Simulation summary

Formula; Space group; lab value; Method; Remark; Result
La3Al2Si2; Immm, no. 71; -; DFT (PBEsol); the magnetic order is undecided; "maximum atomic magnetic moment μ_max 0.07 μ_B; μ_0M_s 0.03 T; magnitude of the spin polarisation of the Fermi-level density of states 19 %; energy gain of the FM state over the most stable alternative spin configuration 1 meV per magnetic atom"
AuCrS2; R-3m, no. 166; -; r2SCAN+rVV10; -; "maximum atomic magnetic moment μ_max 2.72 μ_B; μ_0M_s 0.00 T; energy gain of the FM state over the most stable alternative spin configuration -6 meV per magnetic atom"
ReAl3; Immm, no. 71; -; DFT (r2SCAN); -; "maximum atomic magnetic moment μ_max 0.43 μ_B; μ_0M_s 0.00 T; magnitude of the spin polarisation of the Fermi-level density of states 0.0 %"
ZrCl3; P-1; -; r2SCAN+D4; -; "maximum atomic magnetic moment μ_max 0.49 μ_B; μ_0M_s 0.00 T; energy gain of the FM state over the most stable alternative spin configuration -6 meV per magnetic atom"
HfAu2; I4/mmm, no. 139; -; DFT (r2SCAN); the magnetic order is undecided; "maximum atomic magnetic moment μ_max 0.09 μ_B; μ_0M_s 0.04 T; magnitude of the spin polarisation of the Fermi-level density of states 27 %; energy gain of the FM state over the most stable alternative spin configuration 3.9 meV per magnetic atom"
NiRhH2; P4/nmm, no. 129; -; DFT (r2SCAN); -; "maximum atomic magnetic moment μ_max 0.35 μ_B; μ_0M_s 0.23 T; magnitude of the spin polarisation of the Fermi-level density of states 57 %; energy gain of the FM state over the most stable alternative spin configuration 5 meV per magnetic atom"
Ca2CoMnO6; R-3, no. 148; -; r2SCANh; -; "maximum atomic magnetic moment μ_max 2.52 μ_B; μ_0M_s 0.00 T; energy gain of the FM state over the most stable alternative spin configuration -6 meV per magnetic atom"
chromium(II) chloride; P42/mnm, no. 136; CrCl2 (distorted rutile, Pnnm): ordered moment 3.86 μB (for Cr); r2SCAN+rVV10; -; "maximum atomic magnetic moment μ_max 3.39 μ_B; μ_0M_s 0.00 T; energy gain of the FM state over the most stable alternative spin configuration -6 meV per magnetic atom"
LiMnN; P4/nmm, no. 129; -; DFT (r2SCAN); -; "maximum atomic magnetic moment μ_max 3.37 μ_B; μ_0M_s 0.00 T; energy gain of the FM state over the most stable alternative spin configuration -733 meV per magnetic atom"
CsPd3PbTe2; R-3m, no. 166; -; DFT (r2SCAN); the magnetic order is undecided; "maximum atomic magnetic moment μ_max 0.20 μ_B; μ_0M_s 0.04 T; magnitude of the spin polarisation of the Fermi-level density of states 4 %; energy gain of the FM state over the most stable alternative spin configuration 1 meV per magnetic atom"
Y3Sc2Ge3; P63/mcm; -; DFT (r2SCAN); the magnetic order is undecided; "maximum atomic magnetic moment μ_max 0.15 μ_B; μ_0M_s 0.04 T; magnitude of the spin polarisation of the Fermi-level density of states 19 %; energy gain of the FM state over the most stable alternative spin configuration 2.8 meV per magnetic atom"
BeCoF6; R-3, no. 148; -; DFT (r2SCAN); -; "maximum atomic magnetic moment μ_max 0.78 μ_B; μ_0M_s 0.00 T; energy gain of the FM state over the most stable alternative spin configuration -2 meV per magnetic atom"
LiMnS2; Pnnm, no. 58; -; DFT (r2SCAN); -; "maximum atomic magnetic moment μ_max 3.59 μ_B; μ_0M_s 0.00 T; energy gain of the FM state over the most stable alternative spin configuration -20 meV per magnetic atom"
NaMnSb; Cmcm; NaMnSb (PbFCl type, P4/nmm): ordered moment 4.08 μB (for Mn, extrapolated to 0 K); r2SCAN+rVV10; -; "maximum atomic magnetic moment μ_max 4.13 μ_B; μ_0M_s 0.00 T; energy gain of the FM state over the most stable alternative spin configuration -324.9 meV per magnetic atom"
ScIn; P4/mmm, no. 123; -; DFT (r2SCAN); -; "maximum atomic magnetic moment μ_max 0.40 μ_B; μ_0M_s 0.00 T; magnitude of the spin polarisation of the Fermi-level density of states 0.0 %; energy gain of the FM state over the most stable alternative spin configuration -4 meV per magnetic atom"
lithium hexafluoromanganate(IV); P321, no. 150; -; r2SCAN+U; the magnetic order is undecided; "maximum atomic magnetic moment μ_max 2.50 μ_B; μ_0M_s 0.38 T; energy gain of the FM state over the most stable alternative spin configuration 0.0 meV per magnetic atom"
scandium monoxide; Pm-3m, no. 221; -; DFT (r2SCAN); -; "maximum atomic magnetic moment μ_max 0.16 μ_B; μ_0M_s 0.14 T; magnitude of the spin polarisation of the Fermi-level density of states 73 %; energy gain of the FM state over the most stable alternative spin configuration 10.6 meV per magnetic atom"
RbCu3Te3; P63/m, no. 176; -; DFT (r2SCAN); the magnetic order is undecided; "maximum atomic magnetic moment μ_max 0.14 μ_B; μ_0M_s 0.06 T; magnitude of the spin polarisation of the Fermi-level density of states 11 %; energy gain of the FM state over the most stable alternative spin configuration 2 meV per magnetic atom"
Eu2SnCl6; P-62m, no. 189; -; DFT (r2SCAN); the magnetic order is undecided; "maximum atomic magnetic moment μ_max 6.88 μ_B; μ_0M_s 0.73 T; energy gain of the FM state over the most stable alternative spin configuration 1 meV per magnetic atom"
ZrHg; P4/mmm, no. 123; -; DFT (r2SCAN); the magnetic order is undecided; "maximum atomic magnetic moment μ_max 0.50 μ_B; μ_0M_s 0.00 T; magnitude of the spin polarisation of the Fermi-level density of states 0.0 %; energy gain of the FM state over the most stable alternative spin configuration -3 meV per magnetic atom"
CuZrTe2; Pm, no. 6; -; DFT (r2SCAN); -; "maximum atomic magnetic moment μ_max 0.56 μ_B; magnitude of the spin polarisation of the Fermi-level density of states 40 %"
SiB6; R-3m; -; DFT (r2SCAN); -; "maximum atomic magnetic moment μ_max 0.09 μ_B; μ_0M_s 0.10 T; magnitude of the spin polarisation of the Fermi-level density of states 19 %"
Zr3Sn; Fm-3m; -; DFT (PBE); -; "maximum atomic magnetic moment μ_max 0.38 μ_B; μ_0M_s 0.11 T; magnitude of the spin polarisation of the Fermi-level density of states 23 %; energy gain of the FM state over the most stable alternative spin configuration 11 meV per magnetic atom"
SrErMg2; P4/mmm, no. 123; -; DFT (r2SCAN); 4f moments left out; "maximum atomic magnetic moment μ_max 0.11 μ_B; μ_0M_s 0.02 T; magnitude of the spin polarisation of the Fermi-level density of states 11 %; energy gain of the FM state over the most stable alternative spin configuration 9 meV per magnetic atom"